DFT results

Crystal, Symmetry, Method, Formation energy per atom [eV atom⁻¹]
InAl3N3P, Pm, DFT-r2SCAN, -0.9